| Compound | Symmetry | Case | Functional | Result |
|---|---|---|---|---|
| Ti2InBi | P4/nmm | - | r2SCAN meta-GGA | highest magnetic moment on any atom 1.10 μ_B; magnetization 0.00 T; magnitude of the spin polarisation P at the Fermi energy 0.00 %; min(E_non-FM) − EFM -9 meV per magnetic atom |
| InAlO3 | R3c | - | r2SCAN meta-GGA | E_form -2.52 eV per atom |
| SnTe | Pnma | scheme: MBD-FI, parts: layers | HSE06+MBD-FI (on r2SCAN+rVV10's structures) | HSE06 exfoliation energy per unit area with many-body dispersion (MBD-FI) 30.5 meV/Å² |
| ZnAlAsS | Pmn21 | - | r2SCAN meta-GGA | theoretical density 3.90 g/cm^3; signed distance to the hull of all other phases (positive above) 8 meV/atom; crystal binding energy relative to isolated atoms 3.52 eV per atom |
| Cs3Li2SiAs3 | C2/m | (001)-oriented surface | band alignment in G0W0 (on r2SCAN's bands) | G0W0 ionization potential 2.24 eV; EA (G0W0, most stable surface) -0.07 eV |
| Ac2Al9 | I4/mmm | - | r2SCAN meta-GGA | atomic volume 21.8 Å3/atom |
| Heusler Co2VAl | - | (331)-oriented surface | r2SCAN meta-GGA | surface formation energy 2.98 J/m2 |
| RaAc11Sb4Te8 | Pmmm | - | r2SCAN+rVV10 | incompressibility 53 GPa |
| CdZnSeS | P2221 | - | r2SCAN meta-GGA | m*e along the lightest axis 0.15 m_e; electron effective mass in the heaviest direction 0.16 m_e; energy separation to the next conduction band at the CBM 1.81 eV; closest approach in energy of the next band to the lowest conduction band in the vicinity of the CBM 1.73 eV; splitting between the spin-up and spin-down conduction band minima 0.00 eV; hole effective mass in the lightest direction 0.62 m_e |
| Sr7EuMg8O16 | Pm | - | r2SCAN0 | calculated Eg 3.14 eV |
| Fe4Pt5B | P1 | - | r2SCAN meta-GGA | net magnetization 1.33 Bohr magnetons per atom |
| Na2CuP | Cmcm | - | r2SCAN meta-GGA | electronic contribution to the dielectric constant from r2SCAN 8.77 |